DFT results

## Au4Pt3 in Imm2
r²SCAN results
density of states N(E) averaged over approximately E_F ± 0.2 eV: 0.682 states/eV per atom

## Ca2RuCoSn4 in Amm2, +1.5% (001) biaxial strain, out-of-plane dimension fixed
HISS+SOC results
remark: doubtful: the cells may be in different spin or electronic states, so their differences needn't come from the stated change
density of states N(E) averaged over approximately E_F ± 0.2 eV: 0.439 states/eV per atom

## W2ZnC in R-3m
r²SCAN results
density of states N(E) averaged over approximately E_F ± 0.2 eV: 0.435 states/eV per atom
mean Fermi speed: 4.170 10⁵ m/s

## CoAg7 in Fm-3m, on the lattice of CoPd7
PBEsol results
density of states N(E) averaged over approximately E_F ± 0.2 eV: 0.696 states/eV per atom
spin polarization ratio near the Fermi energy: -60.83 %
Voigt–Reuss–Hill shear modulus: 61.91 GPa
Young's modulus E in the Hill approximation: 170.3 GPa
C11: 269.3 GPa
C12: 206.8 GPa

## ordered Ta0.625Nb0.375 in P4/mmm
LDA+SOC results
density of states N(E) averaged over approximately E_F ± 0.2 eV: 1.498 states/eV per atom

## titanium triselenide in Cmcm, external pressure of 1 GPa
LDA results
density of states N(E) averaged over approximately E_F ± 0.2 eV: 0.204 states/eV per atom

## Ca2PtAu in Amm2, +2.4% strain along the [100] axis, no transverse cell relaxation
WC results
density of states N(E) averaged over approximately E_F ± 0.2 eV: 0.355 states/eV per atom
mean Fermi speed: 6.761 10⁵ m/s

## FeRhAg in P4/nmm
SCAN+rVV10 results
remark: not the ground state
density of states N(E) averaged over approximately E_F ± 0.2 eV: 0.945 states/eV per atom
spin polarization ratio near the Fermi energy: -14.62 %
maximum atom-resolved spin moment: 3.115 Bohr magnetons

## Nb2Ni in Fmmm, at the lattice parameters of Nb2Pd
PBEsol results
density of states N(E) averaged over approximately E_F ± 0.2 eV: 0.945 states/eV per atom
mean Fermi speed: 4.018 10⁵ m/s

## Pd5Si in P-62m
vdW-DF-C09 results
density of states N(E) averaged over approximately E_F ± 0.2 eV: 0.680 states/eV per atom

## VCo7 in P-6m2
PBEsol results
remark: doubtful
density of states N(E) averaged over approximately E_F ± 0.2 eV: 0.966 states/eV per atom
spin polarization ratio near the Fermi energy: -44.08 %
Voigt–Reuss–Hill shear modulus: 124.1 GPa
Young's modulus E in the Hill approximation: 318.5 GPa
C11: 414.9 GPa
C12: 183.4 GPa

## Hf2NbMo3 in R-3m, +1% biaxial strain in the (0001) plane
HSE06 results
density of states N(E) averaged over approximately E_F ± 0.2 eV: 0.458 states/eV per atom
ΔE vs. the undeformed cell: 3.792 meV per atom
direction-averaged in-plane stress σ_ip (positive for tension): 3.237 GPa

## PbCd4Se5 in I4/mmm
r²SCAN results
density of states N(E) averaged over approximately E_F ± 0.2 eV: 0.076 states/eV per atom

## GeSiC in Ima2, external pressure of 6 GPa
WC results
density of states N(E) averaged over approximately E_F ± 0.2 eV: 0.363 states/eV per atom

## TiFe4In in F-43m
HSE06 results
remark: doubtful
density of states N(E) averaged over approximately E_F ± 0.2 eV: 0.543 states/eV per atom
spin polarization ratio near the Fermi energy: -67.15 %
maximum atom-resolved spin moment: 2.885 Bohr magnetons

## Nb3W3Mo2 in Cmm2, +3% strain along the [100] axis, no transverse cell relaxation
r²SCAN results
density of states N(E) averaged over approximately E_F ± 0.2 eV: 0.582 states/eV per atom
ΔE vs. the undeformed cell: 18.49 meV per atom
stress along the uniaxial loading direction (positive for tension): 11.43 GPa

## Ta2GaC in P63/mmc, external pressure of 15 GPa
rMS-RPBEl results
density of states N(E) averaged over approximately E_F ± 0.2 eV: 0.336 states/eV per atom

## Ti2MnIr2PdSn2 in P-4m2
r²SCAN results
density of states N(E) averaged over approximately E_F ± 0.2 eV: 0.558 states/eV per atom

## Ta5In2C3 in R-3m
PBEsol results
density of states N(E) averaged over approximately E_F ± 0.2 eV: 0.305 states/eV per atom

## SmSc2O4Cl in P4/mmm
PBEsol results
density of states N(E) averaged over approximately E_F ± 0.2 eV: 0.579 states/eV per atom
spin polarization ratio near the Fermi energy: 100 %
maximum atom-resolved spin moment: 4.932 Bohr magnetons

## SrIrPb in P4/nmm, external pressure of 4 GPa
LDA results
density of states N(E) averaged over approximately E_F ± 0.2 eV: 0.563 states/eV per atom

## TaCr2Co5 in Cmmm
r²SCAN+rVV10 results
density of states N(E) averaged over approximately E_F ± 0.2 eV: 1.064 states/eV per atom

## TaW2S6 in Cm, +1.6% [010] uniaxial strain
r²SCAN+D3(BJ) results
density of states N(E) averaged over approximately E_F ± 0.2 eV: 0.278 states/eV per atom
ΔE vs. the undeformed cell: 3.038 meV per atom
stress along the uniaxial loading direction (positive for tension): 3.427 GPa

## Cu2Al3 in I4/mmm
LAK results
density of states N(E) averaged over approximately E_F ± 0.2 eV: 0.322 states/eV per atom